Computed values

ε-TaN [P-62m, no. 189], substitutional gallium impurity at the tantalum site (6-fold site), 1 of 18 replaced by r2SCAN+SOC => substitution energy 4.34 eV